Computed values

Cu adatom on free-standing 1H-phase MoS$_{2}$ monolayer under 2% biaxial tension with a top-face and a bottom-face S vacancy placed as close as possible
functional: RPBE on r2SCAN+rVV10 geometries
remark: not checked against measurements
barrier to pass through the sheet from where it lands: 2.34 eV